Simulation summary

TiMo3Se5Te3 (#1), neutral Mo monovacancy (site 1 of 3), 24-atom supercell, elemental reference states
functional: rVV10
formation energy: 3.54 eV

iron cobalt silicide (Fe5Co6Si) (#71), neutral Fe monovacancy (site 2 of 3), 24-atom supercell, elemental reference states
functional: DFT-r2SCAN
formation energy: 2.46 eV